DFT results

Compound  System  Theory  Remark  Thermodynamically stable charge state over the entire 4H-SiC band gap [e]
a C dangling bond (backed by three Si) with added H near the interface of SiO2 on the polar faces of 4H-SiC (model 2)  1.0 Å into the 4H-SiC from interface 2, the C face, (000-1), of 4H-SiC against SiO2  HISS  one site in one model; shallow levels aren't counted; a lower structure may be missing  0.00